crystal & symmetry & system & method & result \\
\hline
KNaBaBi3ReO13 & P-3 & - & vdW-DF-cx & theoretical VBM–CBM gap 1.44 eV \\
FeRh2Zn & P4/mmm & (110) surface & DFT-r2SCAN & surface formation energy 2.12 J m⁻² \\